Relaxed structures from a DFT study of interstitial O near the interface of amorphous Al2O3 on bixbyite In2O3(001)

They can include metastable forms and reference structures, such as a clean host or a free molecule. Learned potentials proposed many of the starting structures, and made any amorphous part.

A periodic cell (Al44In48O139), relaxed in r2SCAN:
231
Lattice="10.1571 0 0 0 10.1571 0 0 0 26.5713" pbc="T T T"
O 6.525 4.045 0.128
O 1.985 4.542 0.275
O 3.898 9.477 0.344
In 2.692 7.773 0.946
In 7.898 2.697 1.118
In 0.103 4.963 1.083
In 7.62 7.756 1.144
In 0.233 9.838 1.066
In 2.722 2.799 1.226
In 5.305 0.578 1.251
In 5.358 5.439 1.254
O 9.331 1.245 2.092
O 1.21 6.446 2.14
O 6.324 9.1 2.132
O 4.217 4.038 2.228
O 4.018 6.797 2.33
O 1.736 9.172 2.409
O 3.672 1.344 2.542
O 8.755 4.139 2.481
O 6.804 6.343 2.524
O 9.088 8.665 2.47
O 6.518 1.746 2.624
O 1.383 3.637 2.676
In 7.838 0.125 3.323
In 2.666 5.25 3.312
In 9.988 2.679 3.681
In 0.49 7.765 3.651
In 5.528 7.765 3.666
In 4.925 2.68 3.762
In 2.672 0.159 3.988
In 7.798 5.227 4.059
O 1.355 1.704 4.828
O 6.449 3.683 4.824
O 9.112 6.813 4.799
O 4.009 8.726 4.753
O 8.75 1.274 4.865
O 3.662 4.141 4.903
O 1.737 6.357 4.879
O 6.797 9.194 4.851
O 6.322 6.441 5.234
O 1.256 9.113 5.205
O 4.103 1.337 5.275
O 9.213 4.032 5.258
In 0.157 0.496 6.221
In 2.688 2.708 6.222
In 7.78 2.697 6.228
In 5.223 4.902 6.239
In 0.161 5.588 6.22
In 2.675 7.779 6.214
In 7.757 7.78 6.208
In 5.231 9.966 6.205
O 6.339 1.363 7.175
O 1.269 4.049 7.2
O 4.099 6.441 7.194
O 9.186 9.119 7.171
O 8.73 6.359 7.548
O 3.641 9.209 7.538
O 1.718 1.283 7.577
O 9.116 1.726 7.638
O 6.798 4.124 7.554
O 1.337 6.819 7.645
O 6.41 8.75 7.62
O 4.024 3.665 7.67
In 7.753 0.165 8.399
In 2.681 5.243 8.431
In 4.861 7.796 8.749
In 0.498 2.703 8.758
In 5.568 2.701 8.771
In 9.945 7.783 8.758
In 2.673 0.166 9.101
In 7.764 5.247 9.088
O 6.41 6.825 9.829
O 6.785 1.278 9.937
O 4.009 1.734 9.922
O 9.11 3.663 9.857
O 1.322 8.76 9.88
O 8.716 9.211 9.931
O 1.709 4.127 9.979
O 3.628 6.384 9.958
O 6.361 4.063 10.298
O 9.185 6.435 10.327
O 4.081 9.152 10.312
O 1.244 1.362 10.35
In 5.185 0.533 11.322
In 2.67 2.678 11.341
In 7.777 2.709 11.271
In 0.131 4.876 11.294
In 5.238 5.606 11.272
In 2.671 7.821 11.293
In 7.718 7.791 11.275
In 0.111 9.995 11.301
O 4.127 4.033 12.16
O 6.272 9.132 12.223
O 1.223 6.428 12.324
O 9.169 1.369 12.363
O 6.412 1.814 12.631
O 8.743 4.117 12.624
O 6.783 6.364 12.598
O 9.084 8.769 12.639
O 4.014 6.877 12.676
O 1.671 9.187 12.655
O 3.612 1.303 12.84
O 1.35 3.646 12.75
In 7.66 0.13 13.425
In 2.721 5.273 13.37
In 4.91 2.742 13.848
In 0.387 7.73 13.794
In 9.98 2.723 13.909
In 5.497 7.753 13.919
In 7.856 5.308 14.135
In 2.555 0.057 14.278
O 3.849 4.291 14.804
O 8.89 6.984 14.848
O 6.949 8.97 14.883
O 4.148 9.04 15.002
O 1.045 1.393 15.071
O 6.695 3.587 15.065
O 8.659 1.135 15.177
O 5.78 1.258 15.208
O 2.091 6.277 15.226
O 9.318 4.159 15.317
O 6.114 6.186 15.268
O 1.102 8.894 15.434
Al 7.239 2.018 15.774
Al 7.957 8.054 15.936
Al 4.768 0.139 16.089
Al 10.112 0.164 16.053
Al 5.998 4.754 16.235
O 3.321 1.154 16.262
Al 3.034 4.916 16.268
O 1.589 3.845 16.367
Al 1.645 7.306 16.65
Al 1.897 2.078 16.733
Al 0.054 4.778 16.681
O 9.116 9.055 16.87
O 4.616 4.092 17.118
O 0.075 6.509 17.164
O 7.435 4.891 17.367
O 7.07 7.631 17.4
O 0.564 1.085 17.514
O 7.316 2.08 17.541
O 2.799 6.087 17.621
O 5.579 9.921 17.585
O 1.413 8.489 18.018
O 9.773 3.952 18.27
Al 9.806 8.096 18.317
Al 8.01 3.506 18.383
Al 7.559 6.305 18.419
O 2.438 2.79 18.454
Al 4.162 3.213 18.568
Al 5.822 8.309 18.593
Al 6.512 0.839 18.711
O 4.11 7.932 18.896
Al 0.387 0.722 19.226
Al 1.082 3.598 19.337
Al 2.578 8.699 19.324
O 5.13 1.928 19.428
Al 3.388 6.228 19.356
O 6.201 6.621 19.429
O 3.12 0.338 19.47
O 8.899 6.901 19.45
O 9.492 9.501 19.53
O 7.009 3.982 19.728
O 4.286 4.585 19.656
O 6.651 9.451 19.695
O 7.728 1.446 20.011
O 1.797 0.009 20.122
O 0.205 2.245 20.134
O 1.876 4.821 20.306
O 2.136 7.277 20.273
Al 5.955 5.353 20.631
Al 8.119 9.841 20.7
Al 4.158 1.034 20.853
Al 6.55 2.613 20.883
O 4.328 6.276 21.24
Al 8.583 6.782 21.258
Al 3.711 4.237 21.419
O 3.175 2.44 21.543
Al 9.301 2.292 21.605
Al 1.684 6.158 21.63
O 5.688 1.232 21.777
O 5.479 3.947 21.776
O 7.318 5.702 21.775
O 7.89 8.367 21.814
O 3.8 9.524 21.8
O 9.182 0.542 22.003
O 10.071 6.12 22.007
O 7.801 2.985 22.098
Al 4.016 7.732 22.211
O 0.199 3.393 22.535
O 2.551 4.67 22.722
Al 1.883 2.862 22.844
O 2.412 7.364 22.846
O 1.503 0.998 22.981
Al 6.966 4.25 23.092
Al 2.954 0.027 23.197
Al 0.018 0.084 23.395
Al 9.98 4.965 23.412
Al 6.962 8.278 23.369
Al 5.788 1.192 23.524
O 5.238 7.742 23.518
O 0.13 8.582 23.955
O 6.936 10.01 24.009
O 4.144 0.941 24.122
O 6.209 2.746 24.181
O 8.46 4.67 24.182
O 6.146 5.391 24.186
O 7.979 7.365 24.454
Al 1.782 7.719 24.529
O 1.708 3.159 24.625
O 0.878 5.887 24.565
O 2.533 9.361 24.647
O 9.513 1.063 24.783
Al 4.859 6.373 24.898
Al 2.362 4.888 25.157
O 4.145 4.602 25.347
Al 7.514 5.783 25.284
Al 7.962 0.35 25.395
O 3.157 6.818 25.436
Al 9.481 7.766 25.399
Al 0.5 2.255 25.571
Al 5.307 3.287 25.588
Al 3.259 0.48 25.748
O 6.048 6.747 26.299
O 0.91 8.083 26.321
O 8.645 9.145 26.318
O 4.256 2.018 26.437
O 1.623 1.173 26.527
O 6.971 1.177 26.524
O 9.623 3.225 26.561
O 8.82 6.339 26.557

A periodic cell (Al44In48O139, charge +1, net moment 1 μB), relaxed in r2SCAN:
231
Lattice="10.1571 0 0 0 10.1571 0 0 0 26.5713" pbc="T T T"
O 6.709 4.12 0.074
O 2.134 4.548 0.172
O 3.911 9.35 0.323
In 0.195 4.938 1.018
In 2.643 7.721 0.978
In 0.229 9.795 1.08
In 7.966 2.704 1.175
In 2.763 2.768 1.186
In 5.315 5.405 1.188
In 7.64 7.71 1.19
In 5.275 0.5 1.299
O 9.335 1.222 2.084
O 1.22 6.409 2.126
O 6.341 9.071 2.14
O 4.267 3.974 2.202
O 4.008 6.748 2.315
O 1.735 9.131 2.416
O 3.674 1.301 2.546
O 8.823 4.149 2.484
O 6.774 6.287 2.505
O 9.102 8.639 2.48
O 6.534 1.716 2.598
O 1.413 3.618 2.598
In 7.853 0.107 3.347
In 2.691 5.211 3.316
In 10.027 2.682 3.687
In 0.503 7.732 3.671
In 5.529 7.721 3.674
In 4.948 2.649 3.77
In 2.678 0.135 4.004
In 7.812 5.208 4.053
O 4.018 8.699 4.744
O 1.377 1.703 4.822
O 6.471 3.66 4.817
O 9.118 6.795 4.798
O 6.803 9.17 4.847
O 8.776 1.27 4.858
O 3.683 4.116 4.889
O 1.75 6.335 4.868
O 6.339 6.419 5.229
O 1.267 9.101 5.209
O 4.116 1.316 5.274
O 9.235 4.021 5.255
In 0.172 0.489 6.23
In 2.708 2.694 6.235
In 7.8 2.689 6.236
In 5.242 4.888 6.244
In 0.171 5.575 6.234
In 2.689 7.763 6.222
In 7.769 7.766 6.217
In 5.246 9.951 6.213
O 6.354 1.355 7.171
O 1.289 4.04 7.205
O 4.116 6.43 7.193
O 9.196 9.112 7.169
O 3.653 9.202 7.536
O 1.732 1.276 7.576
O 9.134 1.721 7.639
O 6.817 4.12 7.555
O 8.745 6.351 7.551
O 1.35 6.811 7.643
O 6.423 8.741 7.62
O 4.043 3.658 7.665
In 7.764 0.162 8.405
In 2.699 5.239 8.441
In 0.51 2.704 8.769
In 5.587 2.701 8.778
In 4.872 7.794 8.757
In 9.96 7.782 8.764
In 2.689 0.168 9.107
In 7.776 5.25 9.098
O 6.425 6.829 9.834
O 6.803 1.285 9.936
O 4.02 1.746 9.931
O 9.125 3.67 9.865
O 1.336 8.765 9.879
O 8.731 9.213 9.932
O 1.721 4.132 9.989
O 3.642 6.387 9.964
O 6.369 4.07 10.306
O 9.199 6.44 10.331
O 4.094 9.159 10.312
O 1.259 1.369 10.352
In 5.197 0.544 11.322
In 7.796 2.721 11.278
In 0.148 4.889 11.307
In 5.255 5.619 11.285
In 2.68 7.832 11.297
In 7.731 7.798 11.283
In 0.121 10.004 11.303
In 2.677 2.69 11.353
O 4.131 4.055 12.184
O 6.284 9.145 12.22
O 1.238 6.444 12.332
O 9.19 1.386 12.37
O 6.423 1.827 12.623
O 8.765 4.133 12.643
O 6.797 6.375 12.608
O 9.094 8.779 12.645
O 4.024 6.9 12.685
O 1.679 9.204 12.657
O 1.376 3.667 12.781
O 3.616 1.333 12.854
In 7.676 0.151 13.418
In 2.737 5.3 13.396
In 4.927 2.782 13.83
In 0.398 7.745 13.802
In 9.988 2.748 13.927
In 5.495 7.789 13.92
In 7.879 5.331 14.154
In 2.537 0.093 14.278
O 3.962 4.411 14.846
O 8.91 7.002 14.875
O 6.945 9.007 14.872
O 6.704 3.625 15.039
O 4.141 9.1 15.009
O 1.049 1.428 15.106
O 8.659 1.162 15.18
O 5.775 1.321 15.199
O 2.063 6.301 15.235
O 6.155 6.253 15.289
O 9.332 4.169 15.364
O 1.099 8.928 15.437
Al 7.247 2.062 15.77
Al 7.931 8.069 15.92
Al 4.749 0.221 16.075
Al 10.102 0.189 16.069
Al 5.933 4.772 16.181
O 3.317 1.223 16.327
Al 3.059 4.974 16.293
O 1.622 3.898 16.401
Al 0.072 4.804 16.723
Al 1.659 7.36 16.653
Al 1.875 2.122 16.778
O 9.089 9.07 16.862
O 4.61 4.115 17.169
O 0.116 6.531 17.221
O 7.401 4.911 17.336
O 7.034 7.686 17.399
O 0.529 1.124 17.542
O 7.328 2.131 17.541
O 5.615 10.018 17.539
O 2.944 6.214 17.594
O 1.359 8.559 17.997
O 9.777 4.003 18.338
Al 9.754 8.1 18.294
Al 8 3.565 18.379
Al 7.407 6.309 18.387
O 2.383 2.85 18.524
Al 5.809 8.45 18.5
Al 4.114 3.246 18.603
Al 6.512 0.905 18.699
O 4.117 8.152 18.866
Al 0.339 0.738 19.248
Al 3.726 6.4 19.279
O 5.926 6.532 19.273
Al 2.528 8.755 19.276
O 5.101 1.954 19.439
O 8.735 6.912 19.436
O 3.039 0.397 19.49
Al 1.054 3.61 19.462
O 9.458 9.496 19.547
O 6.967 4.022 19.721
O 4.172 4.599 19.723
O 6.635 9.482 19.672
O 7.701 1.47 20.009
O 2.175 7.225 20.108
O 1.739 0.006 20.154
O 0.163 2.243 20.196
Al 5.872 5.329 20.627
O 1.786 4.692 20.672
Al 8.082 9.878 20.694
Al 4.127 1.041 20.849
Al 6.528 2.626 20.872
O 4.356 6.348 21.231
Al 8.462 6.806 21.237
Al 1.516 6.308 21.447
Al 3.61 4.218 21.498
O 3.13 2.39 21.573
Al 9.298 2.313 21.68
O 5.673 1.219 21.766
O 5.432 3.933 21.778
O 7.179 5.768 21.793
O 7.845 8.402 21.81
O 3.761 9.513 21.788
O 9.121 0.558 22.038
O 9.956 6.15 21.964
O 7.787 3.048 22.074
Al 3.97 7.746 22.197
O 0.212 3.382 22.652
O 2.321 7.316 22.736
Al 1.911 2.791 22.947
O 1.457 0.937 23.011
Al 6.847 4.236 23.086
O 2.827 4.453 23.091
Al 2.917 10.15 23.191
Al 10.12 0.049 23.407
Al 9.888 4.975 23.395
Al 6.971 8.313 23.369
Al 5.746 1.166 23.504
O 5.227 7.822 23.505
O 0.065 8.538 23.953
O 6.915 10.017 24.033
O 4.118 0.88 24.133
O 8.331 4.703 24.146
O 6.2 2.717 24.151
O 5.927 5.336 24.266
O 0.863 5.812 24.502
O 7.882 7.319 24.476
Al 1.726 7.608 24.479
O 2.545 9.236 24.607
O 1.76 2.993 24.722
O 9.487 1.028 24.811
Al 4.915 6.659 24.883
Al 2.475 4.778 24.957
O 3.184 6.664 25.256
Al 7.92 0.378 25.42
Al 7.44 5.687 25.387
Al 9.41 7.749 25.404
Al 0.513 2.159 25.604
O 4.302 4.398 25.609
Al 3.248 0.364 25.745
Al 5.532 3.031 25.739
O 6.032 6.798 26.317
O 0.897 7.998 26.287
O 8.594 9.154 26.337
O 6.891 1.342 26.441
O 4.285 1.881 26.476
O 1.624 1.052 26.552
O 9.68 3.204 26.564
O 8.81 6.315 26.555

A periodic cell (Al44In48O139, charge +1, net moment 1 μB), relaxed in r2SCAN:
231
Lattice="10.1571 0 0 0 10.1571 0 0 0 26.5713" pbc="T T T"
O 6.712 4.126 0.076
O 2.138 4.555 0.174
O 3.915 9.357 0.325
In 0.198 4.945 1.021
In 2.647 7.728 0.981
In 0.233 9.802 1.083
In 7.969 2.71 1.177
In 2.767 2.774 1.188
In 5.319 5.412 1.191
In 7.644 7.717 1.193
In 5.279 0.506 1.301
O 9.338 1.229 2.086
O 1.224 6.416 2.129
O 6.345 9.078 2.142
O 4.27 3.981 2.205
O 4.012 6.755 2.317
O 1.738 9.138 2.418
O 3.677 1.307 2.549
O 8.826 4.155 2.486
O 6.777 6.294 2.508
O 9.106 8.646 2.482
O 6.538 1.723 2.601
O 1.415 3.625 2.6
In 2.695 5.218 3.319
In 7.856 0.115 3.35
In 10.03 2.689 3.69
In 0.506 7.74 3.674
In 5.533 7.728 3.677
In 4.951 2.655 3.772
In 2.682 0.142 4.007
In 7.815 5.215 4.056
O 4.021 8.706 4.747
O 1.381 1.71 4.824
O 6.474 3.667 4.82
O 9.121 6.802 4.801
O 8.78 1.277 4.86
O 3.686 4.123 4.891
O 1.753 6.342 4.87
O 6.807 9.177 4.85
O 6.343 6.426 5.232
O 1.27 9.108 5.211
O 4.12 1.323 5.276
O 9.239 4.028 5.258
In 0.176 0.496 6.233
In 2.712 2.701 6.238
In 7.803 2.696 6.239
In 5.245 4.895 6.247
In 0.174 5.582 6.237
In 2.693 7.77 6.224
In 7.773 7.774 6.22
In 5.249 9.958 6.216
O 6.358 1.363 7.174
O 1.293 4.047 7.207
O 4.119 6.437 7.195
O 9.199 9.12 7.172
O 3.656 9.209 7.539
O 1.735 1.283 7.578
O 9.138 1.729 7.642
O 6.821 4.127 7.557
O 8.748 6.359 7.553
O 1.353 6.818 7.646
O 6.426 8.748 7.623
O 4.046 3.665 7.667
In 7.768 0.169 8.407
In 2.702 5.246 8.444
In 0.513 2.711 8.771
In 5.59 2.708 8.781
In 4.875 7.801 8.759
In 9.963 7.79 8.767
In 2.692 0.176 9.109
In 7.779 5.257 9.101
O 6.428 6.837 9.837
O 6.806 1.292 9.938
O 4.023 1.753 9.933
O 9.128 3.678 9.868
O 1.339 8.772 9.881
O 8.734 9.22 9.935
O 1.724 4.139 9.991
O 3.645 6.395 9.967
O 6.372 4.077 10.309
O 9.203 6.447 10.333
O 4.098 9.166 10.315
O 1.262 1.376 10.355
In 5.2 0.552 11.325
In 7.799 2.729 11.281
In 0.151 4.897 11.31
In 5.258 5.626 11.287
In 2.683 7.839 11.3
In 7.734 7.805 11.286
In 0.125 10.011 11.306
In 2.68 2.697 11.356
O 4.134 4.063 12.186
O 6.287 9.153 12.223
O 1.241 6.451 12.335
O 9.193 1.393 12.373
O 6.426 1.835 12.625
O 8.769 4.14 12.646
O 6.8 6.383 12.611
O 9.097 8.787 12.647
O 4.027 6.907 12.687
O 1.682 9.212 12.66
O 1.38 3.675 12.783
O 3.619 1.34 12.856
In 7.679 0.159 13.421
In 2.74 5.308 13.399
In 4.931 2.789 13.833
In 0.401 7.752 13.805
In 9.992 2.755 13.93
In 5.498 7.797 13.922
In 7.882 5.339 14.156
In 2.54 0.101 14.28
O 3.964 4.418 14.848
O 8.913 7.009 14.878
O 6.948 9.015 14.875
O 6.707 3.633 15.041
O 4.144 9.108 15.012
O 1.052 1.436 15.109
O 8.663 1.17 15.182
O 5.778 1.329 15.202
O 2.066 6.309 15.238
O 6.158 6.26 15.292
O 9.335 4.176 15.367
O 1.102 8.935 15.44
Al 7.25 2.07 15.773
Al 7.934 8.076 15.922
Al 4.752 0.23 16.077
Al 10.105 0.197 16.072
Al 5.936 4.78 16.183
O 3.32 1.231 16.329
Al 3.062 4.982 16.295
O 1.625 3.906 16.404
Al 0.076 4.812 16.726
Al 1.663 7.367 16.655
Al 1.878 2.13 16.781
O 9.092 9.078 16.865
O 4.613 4.122 17.172
O 0.12 6.538 17.224
O 7.404 4.919 17.338
O 7.036 7.694 17.402
O 0.532 1.131 17.545
O 7.331 2.139 17.543
O 5.619 10.026 17.541
O 2.949 6.223 17.596
O 1.362 8.567 18
O 9.781 4.011 18.341
Al 9.757 8.108 18.296
Al 8.003 3.573 18.381
Al 7.409 6.317 18.39
O 2.386 2.858 18.527
Al 5.812 8.46 18.501
Al 4.117 3.253 18.606
Al 6.515 0.913 18.701
O 4.121 8.161 18.868
Al 0.343 0.744 19.251
Al 3.733 6.408 19.281
O 5.926 6.537 19.274
Al 2.532 8.762 19.278
O 5.105 1.961 19.442
O 8.736 6.92 19.438
O 3.042 0.405 19.493
Al 1.057 3.618 19.465
O 9.461 9.503 19.549
O 6.97 4.029 19.724
O 4.175 4.605 19.726
O 6.638 9.49 19.674
O 7.705 1.477 20.012
O 2.18 7.232 20.111
O 1.742 0.013 20.158
O 0.166 2.25 20.198
Al 5.875 5.336 20.63
O 1.789 4.698 20.675
Al 8.085 9.885 20.696
Al 4.13 1.048 20.851
Al 6.532 2.632 20.875
O 4.36 6.355 21.234
Al 8.465 6.814 21.24
Al 1.52 6.315 21.448
Al 3.613 4.224 21.5
O 3.134 2.397 21.576
Al 9.301 2.32 21.682
O 5.676 1.226 21.769
O 5.435 3.94 21.781
O 7.182 5.775 21.795
O 7.848 8.41 21.812
O 3.765 9.52 21.79
O 9.125 0.565 22.04
O 9.96 6.157 21.966
O 7.79 3.055 22.077
Al 3.973 7.753 22.2
O 0.215 3.389 22.654
O 2.325 7.323 22.739
Al 1.914 2.799 22.949
O 1.46 0.944 23.013
Al 6.85 4.243 23.089
O 2.83 4.46 23.094
Al 2.921 0 23.193
Al 10.124 0.055 23.409
Al 9.891 4.982 23.397
Al 6.974 8.32 23.371
Al 5.75 1.173 23.506
O 5.23 7.829 23.508
O 0.068 8.545 23.956
O 6.918 10.024 24.036
O 4.121 0.887 24.136
O 8.334 4.71 24.148
O 6.202 2.724 24.154
O 5.93 5.344 24.268
O 0.866 5.818 24.504
O 7.886 7.326 24.479
Al 1.73 7.615 24.481
O 2.548 9.243 24.609
O 1.764 3 24.724
O 9.491 1.035 24.813
Al 4.918 6.666 24.885
Al 2.478 4.786 24.959
O 3.188 6.671 25.258
Al 7.924 0.384 25.423
Al 7.443 5.694 25.389
Al 9.413 7.755 25.406
Al 0.516 2.166 25.607
O 4.303 4.406 25.612
Al 3.252 0.371 25.747
Al 5.534 3.039 25.741
O 6.035 6.805 26.32
O 0.901 8.005 26.289
O 8.598 9.16 26.34
O 6.895 1.347 26.445
O 4.288 1.889 26.479
O 1.627 1.059 26.554
O 9.684 3.211 26.567
O 8.813 6.322 26.558

A periodic cell (Al44In48O139, charge +2), relaxed in r2SCAN:
231
Lattice="10.1571 0 0 0 10.1571 0 0 0 26.5713" pbc="T T T"
O 6.698 4.131 0.066
O 2.261 4.538 0.158
O 3.932 9.361 0.306
In 0.2 4.946 1.029
In 2.662 7.735 0.965
In 0.235 9.793 1.077
In 2.783 2.723 1.211
In 7.973 2.709 1.165
In 5.326 5.414 1.218
In 7.648 7.717 1.202
In 5.301 0.503 1.286
O 9.347 1.232 2.065
O 1.239 6.402 2.098
O 6.349 9.074 2.144
O 4.277 3.965 2.205
O 4.014 6.754 2.317
O 1.747 9.126 2.407
O 3.7 1.283 2.548
O 8.831 4.156 2.471
O 6.787 6.292 2.513
O 9.115 8.646 2.481
O 6.55 1.724 2.594
O 1.413 3.629 2.555
In 7.862 0.113 3.349
In 2.712 5.211 3.316
In 10.034 2.683 3.68
In 0.514 7.734 3.667
In 5.541 7.728 3.686
In 4.966 2.643 3.778
In 2.692 0.129 4.007
In 7.822 5.211 4.059
O 4.025 8.699 4.748
O 8.791 1.274 4.85
O 1.392 1.711 4.801
O 6.483 3.663 4.817
O 1.756 6.338 4.848
O 9.129 6.798 4.793
O 6.814 9.175 4.849
O 3.691 4.115 4.884
O 9.248 4.021 5.243
O 6.35 6.421 5.231
O 1.274 9.104 5.202
O 4.125 1.315 5.273
In 0.181 0.491 6.226
In 2.717 2.694 6.234
In 7.811 2.691 6.237
In 5.251 4.89 6.247
In 0.179 5.575 6.231
In 2.697 7.764 6.222
In 7.78 7.769 6.22
In 5.255 9.953 6.219
O 6.365 1.357 7.17
O 1.296 4.04 7.198
O 4.122 6.43 7.189
O 9.206 9.114 7.17
O 8.753 6.35 7.548
O 3.66 9.201 7.535
O 1.739 1.275 7.566
O 9.143 1.721 7.633
O 6.826 4.12 7.553
O 1.356 6.811 7.634
O 6.432 8.74 7.622
O 4.051 3.658 7.661
In 7.773 0.162 8.405
In 2.705 5.237 8.437
In 0.516 2.704 8.764
In 5.593 2.699 8.777
In 4.879 7.793 8.755
In 9.967 7.78 8.763
In 2.695 0.168 9.102
In 7.782 5.248 9.096
O 6.429 6.827 9.838
O 6.808 1.281 9.936
O 4.026 1.743 9.928
O 9.13 3.667 9.864
O 1.341 8.763 9.875
O 8.736 9.211 9.935
O 1.726 4.13 9.984
O 3.647 6.386 9.96
O 1.265 1.366 10.345
O 6.374 4.068 10.304
O 9.201 6.439 10.331
O 4.1 9.157 10.312
In 5.201 0.542 11.32
In 2.682 2.687 11.347
In 7.798 2.719 11.274
In 0.152 4.886 11.301
In 5.255 5.613 11.279
In 2.685 7.829 11.29
In 7.733 7.795 11.28
In 0.128 10.003 11.298
O 4.135 4.05 12.182
O 6.288 9.142 12.226
O 1.241 6.44 12.327
O 9.195 1.382 12.366
O 6.427 1.824 12.626
O 8.766 4.13 12.641
O 6.793 6.375 12.616
O 9.097 8.773 12.646
O 4.024 6.895 12.681
O 1.684 9.202 12.655
O 1.377 3.663 12.774
O 3.62 1.329 12.853
In 7.684 0.152 13.412
In 2.737 5.294 13.388
In 4.925 2.774 13.831
In 0.413 7.745 13.792
In 9.993 2.745 13.921
In 5.488 7.791 13.913
In 7.873 5.321 14.147
In 2.541 0.092 14.275
O 3.949 4.402 14.842
O 8.903 7.012 14.869
O 6.954 8.997 14.869
O 6.695 3.615 15.047
O 4.14 9.093 15.013
O 1.05 1.423 15.105
O 8.66 1.159 15.178
O 5.78 1.297 15.203
O 2.059 6.301 15.231
O 6.151 6.245 15.288
O 9.325 4.174 15.354
O 1.092 8.922 15.439
Al 7.246 2.052 15.773
Al 7.936 8.075 15.938
Al 4.744 0.209 16.088
Al 10.101 0.191 16.068
Al 5.937 4.767 16.193
O 3.32 1.224 16.33
Al 3.045 4.971 16.287
O 1.61 3.891 16.395
Al 1.639 7.361 16.642
Al 0.063 4.797 16.72
Al 1.873 2.119 16.776
O 9.085 9.08 16.874
O 4.6 4.123 17.166
O 0.082 6.535 17.194
O 7.399 4.905 17.345
O 7.036 7.672 17.402
O 0.527 1.124 17.542
O 7.319 2.122 17.544
O 2.888 6.192 17.606
O 5.602 9.99 17.554
O 1.352 8.55 17.998
O 9.771 4.003 18.336
Al 9.75 8.113 18.31
Al 7.994 3.554 18.386
Al 7.436 6.304 18.399
O 2.379 2.852 18.522
Al 5.806 8.415 18.532
Al 4.11 3.245 18.597
Al 6.505 0.891 18.701
O 4.103 8.109 18.877
Al 0.335 0.744 19.249
Al 3.637 6.378 19.294
O 5.991 6.568 19.323
Al 2.523 8.755 19.277
O 5.101 1.959 19.44
O 8.763 6.912 19.449
O 3.047 0.391 19.481
Al 1.047 3.612 19.458
O 9.455 9.504 19.555
O 6.97 4.029 19.731
O 4.173 4.607 19.709
O 6.629 9.48 19.683
O 7.697 1.472 20.011
O 1.742 0.014 20.146
O 2.135 7.236 20.122
O 0.158 2.248 20.199
Al 5.863 5.339 20.627
O 1.784 4.703 20.659
Al 8.075 9.877 20.701
Al 4.121 1.044 20.846
Al 6.517 2.624 20.867
O 4.324 6.337 21.232
Al 8.449 6.804 21.247
Al 3.603 4.228 21.486
Al 1.495 6.307 21.464
O 3.121 2.397 21.566
Al 9.283 2.311 21.675
O 5.663 1.221 21.768
O 5.419 3.936 21.773
O 7.164 5.761 21.821
O 7.835 8.399 21.819
O 3.752 9.509 21.789
O 9.11 0.559 22.045
O 9.938 6.142 21.984
O 7.771 3.04 22.081
Al 3.954 7.742 22.203
O 0.194 3.382 22.654
O 2.305 7.317 22.751
Al 1.896 2.792 22.93
O 1.447 0.943 23.005
Al 6.831 4.225 23.081
O 2.808 4.468 23.073
Al 2.909 0 23.185
Al 10.114 0.05 23.408
Al 9.863 4.966 23.406
Al 6.959 8.312 23.376
Al 5.741 1.169 23.505
O 5.215 7.81 23.513
O 0.049 8.537 23.957
O 6.908 10.019 24.039
O 4.112 0.884 24.128
O 6.174 2.729 24.154
O 8.3 4.698 24.158
O 5.884 5.323 24.277
O 0.849 5.793 24.52
O 7.865 7.308 24.483
Al 1.709 7.632 24.489
O 2.526 9.255 24.608
O 1.763 3.004 24.709
O 9.492 1.03 24.823
Al 2.46 4.79 24.907
Al 4.888 6.67 24.908
O 3.158 6.697 25.27
Al 7.923 0.375 25.422
Al 7.428 5.684 25.411
Al 9.395 7.749 25.409
Al 0.528 2.159 25.598
O 4.279 4.466 25.593
Al 3.257 0.373 25.735
Al 5.501 3.067 25.732
O 6.024 6.793 26.324
O 0.888 8.005 26.288
O 8.587 9.149 26.339
O 6.91 1.344 26.448
O 4.295 1.897 26.468
O 1.64 1.065 26.555
O 9.719 3.24 26.554
O 8.807 6.314 26.563
